Q: What does PBEsol give for the (30-31)[1-210] symmetric tilt grain boundary in AlB2-type TiB2 (remark: not checked against measurements)?
A: The grain boundary energy per unit area is 2.863 J/m^2.

Task: estimate the ωB97M-V//r2SCAN+rVV10 result for MoO2Cl2 adsorbed on a full inhibitor layer of butanoic acid (bound by nPrCOOH + OH* → C4H7O2* + H2O; 3.4 per nm²) on amorphous SiO$_2$ surface with an OH density of 4.1 nm⁻² (in-plane cell area 1.45 nm²) (remark: not checked against measurements; one patch of a glass that a learned potential made; the slab has a lower form).
Answer: molecular ΔE$_{ads}$ (negative for binding) -0.86 eV

Q: What does r2SCAN+rVV10 give for Ca-doped polar orthorhombic ZrO$_2$ (Pca2₁) with Ca on 3.12% of cation sites and charge-compensating vacancies on 1.56% of O sites (coherent with the (111) plane of the polar phase at +2% biaxial strain, in its own most stable orientation, one SQS supercell (Zr$_{31}$CaO$_{63}$))?
A: The mean net Bader charge of Ca is 1.58 e, the mean net Bader charge of Zr is 2.69 e and the mean net Bader charge of O is -1.35 e.

Q: What does ωB97M-V//ωB97X-D3(BJ) give for the gas-phase dissociation AlH(nPr)⁺ → AlH + nPr⁺ (rearranged) (remark: not checked against measurements)?
A: The E$_{diss}$ at 0 K is 2.63 eV.

Q: What does RPBE on rescaled r2SCAN geometries give for a freestanding 0.66-nm-thick (100)-oriented thin film of CoSi in P2$_1$3, no. 198 (12-atomic-layer slab, Co/Si termination on both sides, each cleaved 1.32 Å above the next Co/Si layer, in-plane current along the less conductive <100> direction at 300 K) (remark: not checked against measurements; functionals differ widely on its moments)?
A: The conductance per unit width in the ballistic limit is 3.50 G₀/nm, the conductance per unit cross-section in the ballistic limit is 0.405 ×10¹⁵ S/m², the ballistic G/A as a fraction of the bulk value is 5.38, the conductivity relative to bulk at the same constant relaxation time is 6.37 and the majority-spin fraction of the ballistic conductance is 83 %.

Q: What does r2SCAN+rVV10 give for Cl at the coincidence interface of Cu(111) with two sheets of graphene (most stable site, one solute atom per 0.66 nm², matched at 12:13 surface cells, rotated by 16.1°, graphene strained by -1.5% and -1.5%) (remark: an idealized interface, with no sites tried inside the graphene)?
A: The shortest Cl-Cu distance from the solute is 2.36 angstrom, the shortest Cl-C distance from the solute is 2.95 angstrom, the Cl solute charge from Bader analysis is -0.59 e, the Hirshfeld spin moment of the Cl solute is 0.00 Bohr magnetons and the Cl solute Voronoi volume is 16.8 Å3.

Task: estimate the r2SCAN+rVV10//rev-vdW-DF2 result for HN(CH$_3$)$_2$* → CH$_3$NHCH$_2$* + H* on W(110) (remark: the same calculation in rev-vdW-DF2 missed its lab check).
Answer: forward barrier E$_a$,fwd, referenced to the adsorbed reactant 0.59 eV and transition-state energy relative to the gas-phase reactant -0.97 eV

Task: estimate the r2SCAN result for cadmium on the copper sublattice at the γ$_{us}$ configuration for (111) slip by 1/6[11-2] in Cu in Fm-3m, no. 225.
Answer: Bader charge of Cd at the site nearest the fault plane 0.19 e, d$_{NN}$(Cd), site closest to fault plane 2.565 angstrom, Bader charge on Cd in the bulk-like region far from the fault 0.19 e, shortest bond length of Cd in the bulk-like region away from the fault 2.598 angstrom and V$_{rel}$ (far from the fault) 8.4 Å3

Q: What does RPBE on r2SCAN geometries give for Mo migration by the vacancy mechanism in Nb2N in P-31m (on Nb's site, paired with a vacancy of Nb) (remark: the same calculation in r2SCAN missed its lab check; a lower path may be missing)?
A: The activation energy of diffusion at a fixed vacancy concentration is 2.92 eV.

Task: estimate the HSE06 (relaxed in HSE06) result for a single F-for-O substitution in an amorphous oxide with cation composition In:Ga:Zn = 1:3:2 (on a threefold O site with Ga neighbors at 1.85, 1.87 and 1.89 Å in the pristine host, Fermi energy at the conduction band edge, with respect to ½F$_2$ and ½O$_2$) (remark: a learned potential made the glass; not checked against measurements; one site in one model).
Answer: energy of formation for charge state +1 1.16 eV

Q: What does HSE06 on r2SCAN geometries give for an O atom (bonded to 3 In and 1 Zn; 2.91 Å from the defect) at an O vacancy holding two H (charge 0; as two H on metals; the missing O was bonded to 1 In and 3 Zn; nearest metals Zn at 1.9 Å, Zn at 2.1 Å, Zn at 2.2 Å, In at 2.3 Å and Zn at 3.0 Å) in amorphous oxide of In and Zn in the atomic ratio 1:3 (remark: such values missed their lab check; a learned potential made the glass)?
A: The nuclear quadrupole coupling constant C_Q of ¹⁷O is -2.09 MHz.

Task: estimate the transition-state theory on r2SCAN+rVV10 result for the reaction Si-O + H2O → Si-OH + H-O of one molecule with one Si-O bond in Al$_2$SiO$_5$ with an amorphous structure (at one 1.61 Å bond chosen for a low-energy saddle point, where the Si under attack has 4 O neighbours and the leaving O has 1 Si and 1 Al, its other bond lying at 122° to this one) (remark: not checked against measurements; a learned potential made the glass; other bonds change too; may be several orders of magnitude too high; the search is unsure in glasses with a metal; the attacked bond doesn't fully break; no tunnelling or back reaction).
Answer: log10 of the reaction rate per bond in s⁻¹ at 25 °C, in equilibrium with the gas at 1 bar 9.1

Q: What does rev-vdW-DF2 give for a 4-atom Co cluster on monolayer WS2 (lowest form found, unreacted with the surface) (remark: the same calculation in r2SCAN+rVV10 missed its lab check)?
A: The energy released per atom when isolated adatoms aggregate into the cluster (positive if exothermic) is 0.63 eV, the formation energy per atom relative to the bulk metal is 2.03 eV and the average binding energy per atom of the supported cluster, free-atom reference (positive = bound) is 3.14 eV.

Q: What does r2SCAN+rVV10//rev-vdW-DF2 give for H2O adsorbed on Ru(0001) (remark: the same calculation in rev-vdW-DF2 missed its lab check on binding energies)?
A: The harmonic Gibbs free energy of adsorption at 10 Pa and 200 °C is 0.31 eV, the harmonic Gibbs free energy of adsorption at 10 Pa and 300 °C is 0.51 eV and the harmonic Gibbs free energy of adsorption at 10 Pa and 400 °C is 0.72 eV.

Task: estimate the PBEsol on r2SCAN+rVV10 geometries result for a freestanding (001)-oriented ZrO$_2$ thin film 12 cation layers thick, cut from the ferroelectric orthorhombic Pca2_1 phase (polarization along c, per 27 Å² cell: 2 H$_2$O on each side, 1 H⁺ removed from the positive side and added to the negative side) (remark: not checked against measurements; sensitive to the arrangement of H).
Answer: vacuum level difference between the polar faces (positive minus negative) 0.79 eV

Q: What does ωB97M-V/SMD//B3LYP-D4 give for aqueous-phase scission of the silicon–oxygen bond in Si(OH)F$_2$-OSi(OH)$_3$ (a molecular model for SiO$_2$) by HF (associative pathway, 3 additional explicit waters, etchant concentration 1 mol/L) (remark: this method missed its lab check)?
A: The gas-phase electronic contribution to the activation free energy at 25 °C is -29.7 kJ/mol, the continuum solvation contribution to ΔG‡ at 25 °C is -4.3 kJ/mol, the zero-point component ΔE$_{ZPE}$ of the Gibbs activation energy at 25 °C is 9.6 kJ/mol, the thermal enthalpy component of the free energy barrier at 25 °C is -3.7 kJ/mol and the ΔG‡ − ΔH‡ at 25 °C (entropic term, −TΔS‡) is 60.5 kJ/mol.